Computed values

The band of the Si-O stretch of OH bonded to Si (mixed with the motion of the slab's own bonds; 3 modes per cell) on SiO₂ (amorphous, surface OH: 4.1 nm⁻²) (cell area 1.5 nm²) was studied in r2SCAN+rVV10 (remark: one small patch, and a learned potential made the glass), where its mean length of the bonds involved in the stretch equals 1.626 Å, its Cartesian interatomic force constant along the bond equals 27.1 eV/Å² and its portion of the band attributable to the stated motion equals 49 %.